Computed values

Q: What does HSE06//r2SCAN+rVV10 give for a lone Mn ad-atom directly on InP(110), with no layer in between (remark: the same calculation in r2SCAN+rVV10 missed its lab check on barriers; the adatom is metastable, as it's lower once it enters or rearranges the surface; it may sink or react before it hops)?
A: The hopping diffusion barrier in the second easiest direction is 1.033 eV.

Q: What does HSE06//r2SCAN+rVV10 give for a lone Au ad-atom directly on InAs(110), with no layer in between (remark: the same calculation in r2SCAN+rVV10 missed its lab check on barriers; the adatom is metastable, as it's lower once it enters or rearranges the surface; the saddle lies beneath the surface; the program warned about an electronic state)?
A: The hopping diffusion barrier in the second easiest direction is 1.056 eV.